Calculated properties

Crystal	Case	Functional	Remark	Share of sites most stable in charge state +2 [%]	Share of sites most stable in charge state 0 [%]
O-site vacancy in 5:1 In:Ge amorphous oxide (cation atomic ratio)	23 sampled sites that can trap electrons, Fermi level at the conduction band minimum	DFT-HSE06	a learned potential made the glass; not checked against measurements	87	13